Compound, Space group, Case, Theory, Remark, Result
rupture of the Si–O linkage of Si(OH)F2-OSiH3 (a molecular model of SiO2) in water on attack by HO2⁻ (whose O–O linkage stays intact), -, "3 further explicit waters, etchant at 1 mol/L, associative path", ωB97M-V/SMD//B3LYP-D4, this method missed its lab check, electronic energy of the third intermediate relative to the separated reactants (adduct) -63.6 kJ/mol; electronic energy of the fourth transition state relative to the separated reactants (Si-O breaks) -61.7 kJ/mol; electronic energy of the product complex relative to the separated reactants -98.0 kJ/mol
cubic NiAl (nickel monoaluminide), "Pm-3m, #221", "(111) surface plane, 16.5 Å slab, relaxed in the 1×1 cell, cut between atomic planes 0.83 Å apart, with Ni outermost on one side and Al on the other, on the side cut with Al outermost, for the Ni atom 0.84 Å below the outermost atom", r2SCAN meta-GGA, -, outward displacement from the bulk site -0.06 Å; lateral displacement from the bulk site 0.00 Å; Bader charge -2.35 e; shortest Ni-Al distance 2.416 Å
the aqueous equilibrium [Ca(H2O)8]²⁺ + NH2OH ⇌ [Ca(NH2OH)(H2O)7]²⁺ + H2O, -, "ligand, in any protonation state: hydroxylamine", PBE0-D3(BJ)/SMD//B3LYP-D4 with 12 explicit outer waters, the same calculation in ωB97M-V/SMD missed its lab check; the method's mean absolute error on like measurements is 2.2 log units, log10 of the binding constant at 25 °C 2.5
unsupported 3-cation-layer slab model of the rutile (P42/mnm) TiO2 (100) surface, -, bare, one-shot HSE06 on r2SCAN+rVV10 orbitals and geometries, this method missed its lab check; the k-mesh can miss a band edge, "ionisation energy (from the bulk band edge, mean of both faces) 8.48 eV"